At the r2SCAN+rVV10 level, a surface Co atom (bonded to 9 Co, and to C and O of the adsorbate; 0.1 Å above the adsorbate-free surface's top heavy atom) beside the adsorbed product of the step OMe* → H2C=O* + H* (earlier: OMe is adsorbed alone) on Co(0001) (clean surface) (surface coverage 1.19 nm⁻²) (remark: the product may have lower forms) shows a shortest bond length Co-Co of 2.40 Å, a longest bond length Co-Co of 2.57 Å, a bond length Co-C (to the adsorbate) of 1.98 Å and a bond length Co-O (to the adsorbate) of 2.08 Å.